First-principles data

Crystal  System  Method  Remark  Result
zinc-blende boron arsenide  O substitutional on As (OAs), net charge -1 e, 2 unpaired e⁻, O relaxed away from the ideal site  GGA-PBEsol  from a small supercell, whose images affect the defect strongly  d(O–B) for the 2 closest B neighboring O or its starting site 1.43 Å; O–B bond-stretching force constant k (2 closest B among the neighbours of O and of its original site) 16.3 eV/Å²; O–B distance (3rd to 4th nearest B among the neighbors of O and of its initial site) 2.78 Å; stretching constant k(O–B) for the 3rd–4th nearest B among atoms neighboring O or its starting site 0.5 eV/Å²
zinc-blende boron phosphide  O substitutional on P (OP), q = +1  HSE06 hybrid DFT  -  radial distance R of the 3 nearest B atoms from O 1.65 Å; O–B bond-stretching force constant (3 nearest B neighbours) 1.6 eV/Å²; separation between oxygen and its 4th closest neighboring boron atom 2.68 Å; spring constant along the line from oxygen to the 4th closest boron atom -1.7 eV/Å²